Calculated properties

CaNi2Ge2 (space group I4/mmm, no. 139), (0 0 1) surface, no spin by r2SCAN+rVV10 -> work function 2.49 eV
ε-Ti2N (space group P4_2/mnm, no. 136), (2 1 0) surface by r2SCAN -> work function 3.92 eV
Ca2ZnSi3 (space group Fmmm, no. 69), (1 1 0) surface by r2SCAN -> work function 3.78 eV
Hf2Ga (space group I4/mcm), (103) surface by r2SCAN -> work function 3.75 eV
Pd5Al3 (space group Pbam, no. 55), (1 0 0) surface by r2SCAN -> work function 4.47 eV
LaAg2Sb2 (space group P4/nmm, no. 129), (0 0 1) surface by r2SCAN+rVV10 -> work function 3.94 eV
In3Se2 (space group R-3m), (01-18) surface by r2SCAN+rVV10 -> work function 4.25 eV
NbRuB (space group Pmma, no. 51), (0 0 1) surface by r2SCAN -> work function 4.82 eV
In4Sb3Se (space group I4/mmm, no. 139), (1 0 0) surface by r2SCAN+rVV10 -> work function 4.47 eV
Nb4Ru (space group C2/m), (40-1) surface by r2SCAN -> work function 4.52 eV
Th2Hg (space group I4/mcm, no. 140), (1 1 2) surface by r2SCAN+rVV10 -> work function 3.55 eV
Sc5Ga3 (space group C2/m, no. 12), (1 1 -1) surface by r2SCAN -> work function 3.29 eV